compound	space group	system	functional	remark	result
LiSr2AuO4	P4/mmm	-	r2SCAN+D4	-	hole effective mass mh* harmonically averaged over directions 1.325 mₑ
Si3GeCl8	Pm	-	HSE06+D3	-	mean separation ⟨d⟩ between silicon and its 2 closest neighbors 2.039 Å; mean separation ⟨d⟩ between germanium and its 2 closest neighbors 2.145 Å
hexagonal LuHBrI	P6₃mc	-	PET-MAD-S 1.6+D3(BJ) (machine-learned potential)	without LO-TO splitting	top zone-centre optical mode 1066 cm⁻¹
trigonal Sr₃NbSn₂O₉	P-3m1	-	DFT (r2SCAN)	-	calculated density 6.065 g/cc; ⟨dNN⟩ 2.193 Å; lattice parameter a 5.758 Å; lattice constant c 7.030 Å; avg. NN distance at the Sr site (12 neighbors) 2.876 Å
cubic Li₃PS₄	I-43m	-	DFT (PBEsol)	without LO-TO splitting	top zone-centre optical mode 534 cm⁻¹
tetragonal BaCaAgAu₂	I-4m2	-	HSE12s	-	calculated energy band gap 0.00 eV
tetragonal TaIr₅Al₄	P4/mmm	-	DFT-LDA	doubtful: it includes the strain energy of another functional's geometry	heat of formation -0.88 eV per atom
Ge4RuP4	P1	+3% biaxial strain in the (001) plane, other dimensions held	PET-MAD-S 1.6 (machine-learned potential)	without LO-TO splitting	top zone-centre optical mode 361 cm⁻¹
rhombohedral Hf₂PdTe₆	R-3	-	PET-OMAD-S (machine-learned potential)	-	bulk modulus K 27 GPa
monoclinic Zn₄AsPN₆	Cm	-	DD-r2SCANH	-	calculated direct gap Eg,dir 4.529 eV
cubic Li₂CdSn	F-43m	-	hybrid DFT (HSE06)	-	mean atomic volume 19.4 A^3/atom
tetragonal Cu₂PS₄	I-42m	-	SevenNet-l3i5 (machine-learned potential)	-	mean atomic volume 19.7 A^3/atom